Crystal & Space group & Theory & Energy of mixing from In2Ge2O7 and In2Sn2O7 in the C2/m structure [meV/atom] \\
\hline
SnIn2GeO7 & Cm & HSE06 & -6.571 \\